First-principles data

When the (100) surface plane of HgCu2GeTe3Se in Cm is calculated with r2SCAN+rVV10, the surface energy is 0.48 J/m². When the (112) surface plane of Cu2AgSbSe4 in I-4 is calculated with r2SCAN+rVV10, the surface energy is 0.43 J/m². When the (0001) surface of Nb2CS MAX phase in P63/mmc is calculated with r²SCAN, the surface energy is 1.01 J/m². We ran r²SCAN on the (331) surface of Hf6Co7Al16 in Fm-3m and found that its surface energy is 2.16 J/m². When the (501) surface of Cu2ZnIn2S5 in C2221 is calculated with r2SCAN+rVV10, the surface energy is 0.70 J/m². We ran r²SCAN on the (100) surface plane of olivine-type dicalcium germanate and found that its surface energy is 0.98 J/m². We ran r²SCAN on the (103) surface plane of ordered Ba0.875Ca0.125WO4 in I-4 and found that its surface energy is 0.57 J/m². When the (10-11) surface plane of Ga3CuPr2 in P6/mmm is calculated with r²SCAN, the surface energy is 1.19 J/m². When the (100) surface of Cu2IrO5 in C2/c is calculated with r²SCAN, the surface energy is 0.76 J/m². We ran r²SCAN on the (10-10) surface plane of Ga2Fe6B in P-62m and found that its surface energy is 1.82 J/m². We ran r²SCAN on the (107) surface of PrEu2 in I4/mmm and found that its surface energy is 0.62 J/m². When the (001) surface plane of TiPdPb18O22 in I4 is calculated with r2SCAN+rVV10, the surface energy is 0.25 J/m². We ran PBEsol on the (201) surface plane of Zr3Si in P4_2/n and found that its surface energy is 2.06 J/m². We ran r²SCAN on the (113) surface plane of Pd5TiSi in P4/mmm and found that its surface energy is 1.79 J/m². When the (210) surface of NdZn in Pm-3m is calculated with r²SCAN, the surface energy is 1.13 J/m². When the (210) surface of ZrRhAs in F-43m is calculated with r²SCAN, the surface energy is 1.92 J/m².